## CHOH adsorbed on Rh(211) with a precoverage of 9.4 CO nm⁻², 1.07 nm² cell
rev-vdW-DF2 results
closest C(ads)–Rh(surf) contact: 2.07 Å
C–H bond distance in the adsorbate: 1.10 Å
C–O bond distance in the adsorbate: 1.32 Å
O–H bond distance in the adsorbate: 0.99 Å